Computed values

compound, symmetry, case, functional, remark, highest power factor over relaxation time (300 K) [×10¹⁰ W/(m K² s)], highest power factor over relaxation time (600 K) [×10¹⁰ W/(m K² s)], highest power factor over relaxation time (900 K) [×10¹⁰ W/(m K² s)]
Bi2(SeO3)3, P21/c, holes, r2SCAN+SOC, "The holes are so heavy that they may hop rather than move in bands, which the calculation assumes", 3.4, 4.0, 4.9